First-principles data

At the r²SCAN+rVV10 level, tetragonal ZrOTe in P4/nmm, #129 shows a mean electron mass of 1.03 electron masses.

According to PBEsol, monoclinic Ga8N2As3PSb2 in C2, #5 has a mean electron mass of 0.04 electron masses.

At the r2SCAN level, monoclinic Pb3SeSTe in C2/c, #15 (remark: doubtful) shows a mean electron mass of 0.16 electron masses.

At the PBEsol level, monoclinic CsNa2TaSeS3 in Cm, #8 shows a mean electron mass of 1.01 electron masses.

According to PBEsol, trigonal ScAl2In3N6 in P31m, #157 has a mean electron mass of 0.19 electron masses.

According to PBEsol, WMoO6 in Pm (remark: doubtful) has a mean electron mass of 0.78 electron masses.

According to HLE17, monoclinic ordered Mg0.8Zn0.2S0.8Te0.1Se0.1 in Cm, #8 has a mean electron mass of 0.27 electron masses.

At the rVV10 level, orthorhombic LaBrI2 in Cmcm, #63 shows a mean electron mass of 1.86 electron masses.